Calculated properties

Ru(0001) with one fcc-bound H atom per top-layer Ru atom, Al atom (in a molecule with no bond to the surface; bonded to 3 C) of intact adsorbed AlEt3, θ = 0.99 nm⁻²; r2SCAN ΔSCF on r2SCAN+rVV10 geometries (remark: not checked against measurements); initial-state part of the Al 2p3/2 shift (relative to Al bonded to 3 C in gaseous AlEt3, after adding the adsorbate-free surface's work function): 0.02 eV
β-Si3N4(0001) with 6.0 NH2 and 6.0 NH per nm², band of the symmetric N-H stretch of weakly hydrogen-bonded NH2 bonded to Si (5 modes per cell) at the reacting site before the step N-MoF5* + NH3 → N-MoF4(NH2)* + HF (earlier: MoF6 binds at N-H and loses F as HF; one surface proton had also moved), 1.5 nm² cell; PBEsol (remark: such values missed their lab check in r2SCAN+rVV10); intensity-weighted band centre (harmonic): 3407 cm⁻¹
HfO2/SiO2 on Si(110), O atom (bonded to 1 H at 0.97 Å and 3 Hf at 2.19 to 2.37 Å; bonded to the added H; 1.1 Å into the amorphous HfO2 from the SiO2/HfO2 interface nearest the channel's lower face) at interstitial H (charge +1; 1.2 Å into the amorphous HfO2 from the SiO2/HfO2 interface nearest the channel's lower face) in a stack; HSE06 ΔSCF (remark: atoms' shifts narrowly missed their lab check; one small model of the interface); O 1s BE shift vs. the same atom without the defect: 2.63 eV
baddeleyite-type hafnium(IV) oxide, tin–niobium complex (SnHf–NbHf), charge 0, spin 1/2, about C1 symmetry, nucleus: Hf with 7 O at 2.03 to 2.25 Å, 3.28 Å from the atom with the most spin; PBEsol on HSE06 geometries (remark: hardly checked against measurements for such a metal; the isotropic part lacks core polarization); isotropic hyperfine coupling constant of ¹⁷⁷Hf: 5.42 MHz; ¹⁷⁷Hf anisotropic hyperfine parameter b (A∥ = a + 2b): 0.36 MHz